{"formula": "NiPS", "sg": "Pca2_1, orthorhombic", "case": "Va_S⁰ center, 24 atoms per supercell", "xc": "HSE12s", "density of states within about 0.4 eV of the Fermi energy [states/eV per atom]": 0.407}
{"formula": "HfZrV4", "sg": "F-43m", "case": "neutral Hf vacancy, 24-atom cell", "xc": "mBEEF", "density of states within about 0.4 eV of the Fermi energy [states/eV per atom]": 1.352}
{"formula": "Fe11Si5", "sg": "Pm-3m, cubic", "case": "Sb_Fe center (next to 8 Fe), 1 out of 22", "xc": "r²SCAN", "density of states within about 0.4 eV of the Fermi energy [states/eV per atom]": 0.569, "spin polarization around the Fermi energy [%]": 28.51, "total spin moment per cell [Bohr magnetons]": 21.78, "highest spin magnetic moment among all atomic sites [Bohr magnetons]": 2.919}
{"formula": "Zr5Ti3N8", "sg": "Cmm2", "case": "neutral Zr vacancy (site 4 of 4), 32-atom cell", "xc": "PBEsol", "density of states within about 0.4 eV of the Fermi energy [states/eV per atom]": 0.343}
{"formula": "AlGa2Ni4Y(11-20) surface", "sg": "R-3m, rhombohedral", "case": "film 8.0 angstroms in thickness", "xc": "HISS", "work function Φ [eV]": 4.4}
{"formula": "CuBiS2", "sg": "Fdd2", "case": "(100) surface, 9.5 Å film", "xc": "PBEsol", "E_vac − E_CBM [eV]": 3.7}
{"formula": "CdHg2S6Zn3", "sg": "P1, triclinic", "xc": "r²SCAN", "cell volume per atom [A^3/atom]": 22}
{"formula": "TlMnCl3 (thallium manganese chloride)", "sg": "Pnma, orthorhombic", "case": "(001)-oriented surface, film 7.2 angstroms in thickness", "xc": "r²SCAN", "E_vac − E_CBM [eV]": 3.0}